Computed values

formula, symmetry, case, functional, remark, result
L11 PtCu, R-3m, +4.5% biaxial strain in the (11-20) plane, PET-OMAD-S (machine-learned potential), -, "energy relative to the unstrained cell 56.28 meV/atom; mean in-plane stress, positive in tension 14.27 GPa"
W₄Si₃Ge, C2/m, -, PBEsol, doubtful: it relaxed to a cell whose proportions differ from the given one's by over 8%, density of states within about 0.2 eV of the Fermi level 0.565 states/eV per atom; shear modulus (Hill average) 88.12 GPa; Young's modulus (Hill average) 233.3 GPa; Poisson's ratio (Hill average) 0.324; longitudinal speed of sound in a polycrystal 5.191 km/s; transverse speed of sound in a polycrystal 2.649 km/s
BaSeBr, Immm, lattice fixed to that of BaSeI, PBE0, -, calculated smallest direct gap 3.784 eV
scandium aluminum nitride (ScAlN₂), P3m1, -0.75% axial strain in the [112̄0] direction, DD-PBE0, -, calculated band gap 4.47 eV
Ti₅Co intermetallic, P4/mmm, -, r2SCAN, -, net magnetic moment 0.06 μB/atom
magnesium beryllium zinc selenide (MgBeZnSe₃), P3m1, +1.2% shear deformation between [11̄00] and [0001], r2SCAN, -, energy relative to the unstrained cell 0.202 meV/atom; shear stress 0.243 GPa
Mg₃Rh₂PtIn₃ intermetallic, P6̄2m, -, PET-OMat-S (machine-learned potential), -, formation energy -0.46 eV/atom
MgCu₄In intermetallic, F4̄3m, -, WC, -, density of states within about 0.2 eV of the Fermi level 0.440 states/eV per atom
CaGeSi, Imma, -, SG4, -, density of states within about 0.2 eV of the Fermi level 0.375 states/eV per atom
LuMgNO, P4/mmm, -, r2SCAN, -, formation energy -2.39 eV/atom
sodium hydrogen selenide, R3̄m, -, LDA, doubtful, hole mass (harmonic mean over directions) 0.536 m_e
V₄WRu intermetallic, Cmmm, -, PET-OMat-S (machine-learned potential), without LO-TO splitting, highest zone-center phonon frequency 325 cm-1
BaYF5, P4/mmm, -2.25% biaxial strain in the (001) plane, AM05, -, calculated band gap 6.56 eV
RbFeF6, R-3m, -, vdW-DF2, -, lowest optical phonon at the zone centre (negative if imaginary) 64.68 cm⁻¹
lithium indium oxide (Li₅InO₄), C2/m, -, PBEsol, -, volume 10.6 Å³/atom
β-TiCu₃, -, -, HSE12, -, lowest optical phonon at the zone centre (negative if imaginary) 93.50 cm⁻¹